Q: What does CCSD(T)//ωB97X-D3(BJ) give for gaseous SnMeI3 (name: triiodo(methyl)tin) (remark: not checked against measurements; probably a little low, as the bonds to iodine come out too short)?
A: The vertical EA is 0.88 eV and the vertical detachment energy of the anion is 2.77 eV.

Task: estimate the B2GP-PLYP-D3(BJ)//ωB97X-D3(BJ) result for gaseous TaHCl (name: chlorohydridotantalum) (remark: not checked against measurements; a ground state's spin is unsure; spin-contaminated).
Answer: vertical EA 1.16 eV

Q: What does ωB97M-V//ωB97X-D3(BJ) give for gaseous MoI3 (name: molybdenum triiodide) (remark: not checked against measurements; probably a little low, as the bonds to iodine come out too short)?
A: The vertical EA is 2.56 eV and the vertical detachment energy of the anion is 3.43 eV.

Q: What does CCSD(T)//ωB97X-D3(BJ) give for gaseous RuI2(CO) (name: carbonyldiiodoruthenium) (remark: not checked against measurements; probably a little low, as the bonds to iodine come out too short)?
A: The vertical EA is 3.23 eV and the vertical detachment energy of the anion is 3.41 eV.

Q: What does B2GP-PLYP-D3(BJ)//ωB97X-D3(BJ) give for gaseous SnFI (name: fluoroiodotin) (remark: not checked against measurements; probably a little low, as the bonds to iodine come out too short)?
A: The vertical EA is 1.26 eV and the vertical detachment energy of the anion is 1.56 eV.

Task: estimate the B2GP-PLYP-D3(BJ)//ωB97X-D3(BJ) result for gaseous SnCl2I2 (name: dichlorodiiodotin) (remark: not checked against measurements; probably a little low, as the bonds to iodine come out too short).
Answer: vertical EA 1.62 eV and vertical detachment energy of the anion 3.35 eV

Task: estimate the r²SCAN-D4//ωB97X-D3(BJ) result for gaseous BH2I (name: iodoborane) (remark: not checked against measurements).
Answer: vertical EA 0.53 eV, adiabatic electron affinity 0.75 eV and vertical detachment energy of the anion 1.23 eV

Q: What does CCSD(T)//ωB97X-D3(BJ) give for gaseous Ta(O)H (name: hydridooxotantalum) (remark: not checked against measurements; a ground state's spin is unsure; spin-contaminated)?
A: The vertical EA is 1.43 eV and the adiabatic electron affinity is 1.49 eV.

Q: What does PBE0-D3(BJ)//ωB97X-D3(BJ) give for gaseous AuI2 (name: gold diiodide) (remark: not checked against measurements; includes a large, rough spin-orbit shift; probably a little low, as the bonds to iodine come out too short)?
A: The vertical EA is 3.79 eV and the vertical detachment energy of the anion is 3.91 eV.

Task: estimate the CCSD(T)//ωB97X-D3(BJ) result for gaseous InBr2I (name: dibromoiodoindium) (remark: not checked against measurements; probably a little low, as the bonds to iodine come out too short).
Answer: vertical EA 1.20 eV and vertical detachment energy of the anion 3.23 eV

Q: What does ωB97M-V//ωB97X-D3(BJ) give for gaseous LuI3 (name: lutetium triiodide) (remark: not checked against measurements; probably a little low, as the bonds to iodine come out too short)?
A: The vertical EA is 1.52 eV and the vertical detachment energy of the anion is 1.76 eV.

Task: estimate the CCSD(T)//ωB97X-D3(BJ) result for gaseous Fe(OH)2 (name: dihydroxoiron) (remark: not checked against measurements; spin-contaminated).
Answer: vertical EA 0.87 eV, adiabatic electron affinity 1.01 eV and vertical detachment energy of the anion 1.15 eV